First-principles data

Compound  Space group  Case  Functional  Remark  Electron affinity [eV]
Pb3S2Se (100) surface  Immm  thickness t = 8.4 Å  PBEsol  -  3.46
rock-salt strontium monosulfide (110) surface  -  thickness t = 4.2 Å  vdW-DF  -  1.34
dibarium silicide (001) surface  Pnma  thickness t = 19.9 Å  HSE06  -  1.76
FrZnAs (11-20) surface  P-6m2  thickness t = 4.2 Å  HSE06  -  1.52
Cs2PdH4  P42/mnm  (100) surface, 6.1 Å film  r2SCAN  -  0.85
FrOsF6  R-3  (11-20) surface, 8.1 Å film  PBEsol  -  5.36
ZnSeF (100) surface  C2  thickness t = 10.2 Å  r2SCAN  -  4.76
MgInBi  F-43m  (110) surface, 5.0 Å film  HSE06  -  3.53
zinc orthosilicate (101) surface  I-42m  thickness t = 4.0 Å  HSE06  -  3.45
Sn4PtS9Se  Cm  2D slab, thickness of 2 layers  LDA  doubtful  5.29
MgS2C2O6F6  R-3  2D slab, 1 ML  r2SCAN+D3(BJ)  -  0.59
In4AlSb5 (100) surface  I-4m2  thickness t = 9.1 Å  HISS  -  3.70
GaAl2As3 (100) surface  Pmn2_1  thickness t = 10.0 Å  PBEsol  -  4.54
MgSnSi2O6  -  sheet  LDA  doubtful  1.17
HgZn3Te4 (010) surface  Cm  thickness t = 10.9 Å  BEEF-vdW  -  4.12
Ga3TeSeS  Cm  2D slab, thickness of 2 layers  r2SCAN  doubtful  3.58
SrPtPoO6 (11-20) surface  P312  thickness t = 8.1 Å  rMS-RPBEl  -  5.07
Mg2HgS3 (010) surface  Fdd2  thickness t = 18.2 Å  r2SCAN  -  4.14
SrMgSe2 (10-10) surface  R-3m  thickness t = 9.5 Å  PBEsol  doubtful: the cells may differ in a second way, such as a distortion that only some of them made, so their differences needn't come from the stated change  3.54
Ta2SnO6 (110) surface  C2/m  thickness t = 10.6 Å  r2SCAN+rVV10  -  4.31
NaSnF2Br (001) surface  P2_1/m  thickness t = 7.7 Å  HSE06  -  1.84
LaZnPO (101) surface  P4/nmm  thickness t = 3.6 Å  r2SCAN+D3(BJ)  -  1.91
In2PAs (100) surface  Pca2_1  thickness t = 7.3 Å  GAM  -  3.86
InSbSeTe2  -  neutral vacant Te site (next to 3 In) in a sheet, 35 atoms/cell  PBEsol  doubtful  4.54